Simulation summary

ordered Ta0.5Nb1.5WZn [I4mm, no. 107] / optB88-vdW (remark: doubtful: it includes the strain energy of another functional's geometry) / enthalpy of mixing ΔH_mix from the P4/mmm end members Nb2WZn and Ta2WZn 0.452 meV per atom